First-principles data

Calculations on an isolated Ru adatom on Mo(110) with 25% Sn in the top layer with r²SCAN+rVV10 (remark: the added element's arrangement is assumed) yield a shortest distance to an Mo atom at the transition state of the lowest-barrier hop of 2.16 angstrom, a height above the topmost atom of the clean surface at the saddle point of the lowest-barrier hop of 1.38 angstrom, a q_Bader(TS), lowest-barrier hop of -0.40 e and a size of the adatom's Hirshfeld spin moment at the activated state of the easiest hop of 0.00 μB.
With r²SCAN, we obtain for interstitially incorporated Co in amorphous Al2O3 (charge state +1, ground-state site in each structural model, averaged over models) (remark: a learned potential made the glass) a q_Bader(Co) of 0.71 e and a total magnetization of 2 μB.
Calculations on the reaction BuSH → SH* + C4H9* (BuSH = butanethiol) on bare Cu(110) (1.08 nm² cell) with optB88-vdW//r²SCAN+rVV10 (remark: r2SCAN+rVV10 missed its lab check on barriers) yield a ΔE‡ (from the adsorbed state) of 1.03 eV and a TS energy relative to separated reactants of -0.07 eV.
With harmonic transition-state theory on optB88-vdW//rev-vdW-DF2, we obtain for the reaction TiBr4* + Si* → TiBr3* + SiBr* on Si-terminated C54-TiSi2(111) (remark: the same calculation in rev-vdW-DF2 missed its lab check on barriers; the barrier may be too low, as DFT didn't follow the whole path) a base-10 logarithm of the per-site reverse rate constant in s⁻¹ at 300 °C and unit coverages of 7.9.
Calculations on an In atom (with a share of the trapped electrons; neighbours O at 2.15, 2.18, 2.18 and 2.23 Å; nearest metal Ga at 2.99 Å; 2.12 Å from the defect) at an O vacancy (charge 0; the missing O was bonded to 2 In, 1 Ga and 1 Zn; nearest metals Ga at 1.8 Å, In at 2.1 Å, In at 2.1 Å, Zn at 2.5 Å and Ga at 3.5 Å) in a-In–Ga–Zn–O with cation ratio In:Ga:Zn = 5:1:3 with LAK ΔSCF on r²SCAN geometries (remark: not checked against measurements; a learned potential made the glass) yield an In 3d XPS binding energy shift vs. the mean over In atoms in the defect-free film of -0.24 eV.
Calculations on a surface Hf atom (bonded to 6 O, and to O of the adsorbate; 1.8 Å below the adsorbate-free surface's top heavy atom) beside the adsorbed product of the step O-H* + O-Hf(OMe)3* → (O)2Hf(OMe)2* + MeOH (earlier: Hf(OMe)4 monomer binds at O-H and loses OMe as MeOH) on hydroxylated monoclinic HfO2 (-111) facet with 2.3 terminal OH and 2.3 μ-OH groups per nm² (surface coverage 0.76 nm⁻²) with PBEsol ΔSCF on r²SCAN+rVV10 geometries (remark: its lab check passed, but had no case like this; its calibration, in a metal, may not carry over; the product may have lower forms; less sure for a transition metal in a compound) yield a Hf 4f7/2 core ionization energy (relative to the vacuum level of the surface with no adsorbate, calibrated using one experimental peak) of 21.02 eV.
With HSE, we obtain for V_N near the Si2N2O/Si(001) interface (0.4 Å deep on the Si side of interface 2, 3 Si bonds at the site) (remark: one site in one model) a spin-only total magnetic moment of the supercell, charge state 0 of 1 μB, a closest Si–Si distance across the vacancy at charge 0 of 2.49 angstrom and a largest Hirshfeld atomic magnetic moment, on Si, in charge state 0 of 0.36 μB.
With CCSD(T)//ωB97X-D3(BJ), we obtain for the appearance of I⁺ from gaseous CF2I2 under electron impact (co-products: CF2I + 2 e⁻) a thermochemical threshold E_th(0 K) of 12.24 eV.
Calculations on off-center substitutional Cl at the Al site in trigonal Al3 Pt2 in P-3m1 (the 1a Al site) with LAK + defect scattering theory (remark: not checked against measurements; spin-orbit coupling would change it) yield an isotropic average of the dilute-limit defect resistivity per at.% of 31.0 μΩ cm per at.%.
With r²SCAN+rVV10, we obtain for N2H4 adsorbed on α-cristobalite SiO2(101) with 4.9 Si-CH3 per nm² (coverage 0.61 per nm², intact) a distortion energy of the surface on adsorption of 0.04 eV, a distortion energy of the adsorbate, E_dist,ads of 0.03 eV, an interaction energy of the deformed adsorbate and surface of -0.48 eV, a non-local van der Waals contribution to the adsorption energy of -0.19 eV, a change in vibrational zero-point energy (ZPE) due to adsorption of 0.05 eV and a highest harmonic wavenumber of the adsorbate of 3532 1/cm.
Calculations on the reaction Al* + 3 F* + 2 HBr(g) → AlFBr2(g) + 2 HF(g) at the added Al atom (originally bonded to 5 F) on α-AlF3(01-12) with one added AlF3 unit (1.92 nm² cell) with rev-vdW-DF2//r²SCAN+rVV10 (remark: r2SCAN+rVV10 missed its lab check on which materials etch) yield an overall reaction energy, normalized per atom removed of 3.34 eV.
Calculations on N out-diffusion at the Rh(111) surface (subsurface (up to 2.15 Å deep) → surface, most stable site of each, for the weakest-bound N at 5.3 atoms/nm² (3/cell), others still adsorbed) with rev-vdW-DF2 (remark: not checked against measurements) yield an overall classical barrier height (ZPE excluded) of 0.58 eV, a shift in activation energy due to zero-point vibrations of -0.03 eV and a pre-exponential factor at 300 °C of 8.9e+12 s⁻¹.
Calculations on wurtzite ZnO with Mg on 66.7% of the cation sites ((0001) film at 0% biaxial strain, one quasi-random Mg32Zn16O48 cell) with r²SCAN (remark: not checked against measurements) yield an electromechanical coupling coefficient k_t² of 18.9 %.
With r²SCAN+rVV10, we obtain for rutile TiO2 with 2 Al_Ti and 1 V_O per 16-f.u. cell (lowest-energy config. found, (101) film, ε_biaxial = -2%, SG P1, ideal rutile a, b, c axes) (remark: not checked against measurements; the rutile cell can't hold a distortion that may lower it; for one orientation of the dopants; undoped rutile TiO2 comes out much too soft; includes local shifts around the defects) an average polar shift of Ti in the a direction of 0.032 angstrom, an average polar displacement of Ti along b of 0.032 angstrom and an avg. Ti polar shift ∥ c of 0.001 angstrom.
With B3LYP-D4/C-PCM, we obtain for the second transition state of the Si-N bond-breaking wet-etch reaction of Si(OH)3-NH2 (SiN_x cluster model) with aqueous OH⁻ (no further explicit waters, etchant at 1 mol/L, associative path; at this point: Si-N breaks) a Si–N(leaving group) distance of 2.398 angstrom and an abs(ν_imag) of 177 1/cm.
With r²SCAN, we obtain for Si on Ru's site in RuAl in Pm-3m (remark: not checked against measurements) an E_f − E_f,min for Si sites, Ru-rich limit bounded by zero native defect formation energy of 2.92 eV, an E_f − E_f,min for Si sites, Al-rich limit bounded by zero native defect formation energy of 1.03 eV and a formation energy above that of the most favorable Si site, for chemical potentials at the middle of their allowed range of 1.98 eV.
With PBE0-D3(BJ)//ωB97X-D3(BJ), we obtain for the polar dissociation of an isolated TiHF molecule to TiF⁺ and H⁻ by electron impact (remark: not checked against measurements) a thermochemical threshold E_th(0 K) of 9.09 eV.
With r²SCAN+rVV10, we obtain for ZnEt2 adsorbed on GaN(0001), with OH on three in four of the top Ga atoms and H2O on the rest (intact molecule, surface coverage 0.95 nm^-2) (remark: the slab has an unscreened polarization field; the surface is metastable, as it has a lower form) a shortest bond from adsorbate Zn to surface O of 2.13 angstrom and a largest Zn-C bond length change upon adsorption of 0.104 angstrom.
Calculations on initially bare W(110), after adsorbing 7.1 O per nm² (0.85 nm² cell) with r²SCAN+rVV10 yield a q_O from Bader charge analysis, averaged over added O with 3 W in the first coordination shell of -1.14 e and a mean O-W bond length for added O bonded to 3 W of 2.050 angstrom.
Calculations on perovskite-phase SrTiO3 with Sn occupying 4 of the Ti sites in 8 formula units (one SQS supercell, lattice and ions fully relaxed) with DFT-LDA (remark: not checked against measurements) yield an energy of formation from the perovskites, 0.5 SrTiO3 + 0.5 SrSnO3 of 49.4 meV per formula unit.
With ωB97M-V/SMD//B3LYP-D4, we obtain for the aqueous cleavage of the Si-O bond of Si(CH3)2F-OSiH3 (a cluster model of a low-k organosilicate) by HF with H3O⁺ (3 further explicit waters, etchant at 1 mol/L, its parts already together, direct path with no adduct) (remark: this method missed its lab check) a G(reactant complex) − G(separated reactants) at 25 °C of 31.0 kJ/mol, a transition-state free energy at 25 °C for silicon–fluorine bond formation, silicon–oxygen bond cleavage and 3 hydrogen transfers, referenced to infinitely separated reactants of 87.5 kJ/mol and a Gibbs free energy of the product complex relative to the separated reactants at 25 °C of 19.5 kJ/mol.
With LAK ΔSCF on r²SCAN geometries, we obtain for an In atom (neighbours O at 2.06, 2.12, 2.14, 2.14 and 2.19 Å; nearest metal Zn at 3.13 Å; 2.67 Å from the defect) at an O vacancy (charge +2; the missing O was bonded to 2 In, 1 Ga and 1 Zn; nearest metals In at 2.0 Å, Zn at 2.2 Å, Ga at 2.3 Å, In at 2.7 Å and Zn at 3.3 Å) in a-In–Ga–Zn–O with cation ratio In:Ga:Zn = 1:3:6 (remark: not checked against measurements; a learned potential made the glass; includes a lasting rearrangement of the glass; without the cell's charged background, about 0.2 eV higher per unit of positive charge) an In 3d XPS binding energy shift vs. the mean over In atoms in the defect-free film of 0.12 eV.
With GGA-PBEsol, we obtain for anatase TiO2 with 2 Er for Ti and 1 O vacancy in 12 formula units (lowest arrangement found, stress-free) (remark: the same calculation in r2SCAN+rVV10 missed its lab check; the rutile cell can't hold a distortion that may lower it; these methods wrongly put other TiO2 phases below rutile) a total energy referenced to the rutile polymorph of -68.4 meV per formula unit.
With RPBE//rev-vdW-DF2, we obtain for AlH(N(CH3)2) adsorbed on Al-terminated θ-CuAl2(001) (remark: the same calculation in rev-vdW-DF2 missed its lab check) a formation energy ΔE_f with respect to solid aluminum and gaseous CH4, NH3 and H2 of 1.54 eV.
Calculations on an O atom (bonded to 2 Zn at 1.85 to 1.89 Å and 1 In at 2.01 Å; 2.8 Å from the defect's centre; 0.2 Å into the amorphous InGaZnO4 from the interface) at an O vacancy with added F (charge +1; 2.6 Å into the amorphous InGaZnO4 from the interface) in a stack of HfO2 on InGaZnO4 (both amorphous) with HSE06 ΔSCF (remark: atoms' shifts narrowly missed their lab check; one small model of the interface; includes a wider rearrangement of the stack) yield a ΔE_B(O 1s) referenced to the average line position inside the a-InGaZnO4 layer without the defect of -0.43 eV.
With GGA-PBEsol, we obtain for a hydrogen adatom on ruthenium (0001) (remark: the same calculation in r2SCAN+rVV10 missed its lab check on barriers) a minimum activation energy for surface diffusion by hopping of 0.154 eV.
Calculations on a (001)-oriented SrRuO3/P4mm-PbTiO3/SrRuO3 heterostructure with SrO-terminated electrodes under short-circuit boundary conditions (17 cation planes thick, ending in TiO2, cubic perovskite SrRuO3 strained to fit the film, abrupt single-domain model, with Hf in place of all the outermost cations at its top interface, polarized away from the top interface, planes counted from the interface that the polarization points away from) with r²SCAN+rVV10 (remark: not checked against measurements) yield a mean QTAIM charge of the cations in cation plane 13 of 2.31 e, a mean QTAIM charge of the cations in cation plane 14 of 1.43 e, a mean QTAIM charge of the cations in cation plane 15 of 2.30 e, a mean QTAIM charge of the cations in cation plane 16 of 1.43 e and a mean QTAIM charge of the cations in cation plane 17 of 2.28 e.
With HISS, we obtain for oxygen vacancy near the a-Al2O3/a-InGa3Zn2O8 interface (5.2 Å into the amorphous Al2O3 from interface 1, total charge +2, reaction: H in the O vacancy + H on a nearby anion → the vacancy + H2) (remark: one path at one site in one model; the H2 is bound to the site; the reactants have a lower arrangement; not checked against measurements) an activation barrier in the forward direction of 1.20 eV.
With LAK on r²SCAN geometries, we obtain for a Ga atom (bonded to 4 O; 2.68 Å from the defect) at interstitial H (charge +1; as a hydroxyl; nearest metals Zn at 2.4 Å, Zn at 2.5 Å, In at 2.7 Å, Ga at 2.7 Å and Zn at 2.8 Å) in InGaZnO4 (amorphous, quench rate = 3 K/ps) (remark: such values missed their lab check; a learned potential made the glass; includes a lasting rearrangement of the glass) a ⁷¹Ga quadrupolar coupling constant C_Q of 25.3 MHz.
With RPBE//r²SCAN+rVV10, we obtain for the reaction SiH2* → Si* + H2(g) (elimination from an adsorbed fragment; the group's H leaves with one of its own H atoms) bridging neighbouring atoms of two dimers in one row (Ge and Ge) on otherwise clean Ge(001)-(2×1) surface (2.56 nm² supercell) (remark: not checked against measurements) an energy of reaction to the separated products of 0.88 eV, an energy change of reaction up to the adsorbed products of 0.91 eV and a desorption energy of the gaseous product of -0.04 eV.
Calculations on (La, Al) co-substituted perovskite SrTiO3 (1 La on Sr sites and 1 Al on Ti sites per 4 formula units) ((111) epilayer, 0% biaxial strain, most stable atomic arrangement identified, sp. gr. P1) with DD-PBE0 on r²SCAN+rVV10 geometries (remark: not checked against measurements; for one orientation of the dopants) yield a calculated E_gap of 3.57 eV.
Calculations on the etch step (*N)2(*NH)SiF + H2O(g) → (*N)2SiF(OH)···*NH2 (H2O adding across the Si-N back bond (to *NH); biaxially strained by -2%) on β-Si3N4(0001) with NH2 and NH coverages of 6.0 and 6.0 nm⁻² (cell area 1.44 nm²) with r²SCAN+rVV10 yield a ΔZPE‡ (relative to the adsorbed state) of -0.06 eV, a zero-point energy correction to the TS energy with respect to the isolated reactants of 0.01 eV, a ZPE(adsorbed reactant state) − ZPE(separated reactants) of 0.07 eV and a vibrational zero-point correction to the product energy with respect to the infinitely separated reactants of 0.15 eV.